DFT results

When AuAgZr$_{4}$C$_{2}$ [Amm2] is calculated with DFT-r2SCAN (remark: metallic, and in good metals electrons carry most of the heat), the ratio of bulk to shear moduli (K/G) is 2.47, the longitudinal sound velocity is 5.23 km s⁻¹, the S-wave velocity V$_{S}$ is 2.68 km s⁻¹, the average speed of sound is 3.00 km s⁻¹, the Debye characteristic temperature is 349 K and the minimum lattice thermal conductivity is 0.90 W/m·K.
When Sr2CoPdN [P4/mmm] is calculated with DFT-r2SCAN, the absorption cross section per particle volume (C$_{abs}$/V) for a small sphere immersed in water, 400 to 700 nm is 19 μm²/μm³ and the absorption cross section per particle volume (C$_{abs}$/V) for a small sphere immersed in water, 700 to 1350 nm is 6.0 μm²/μm³.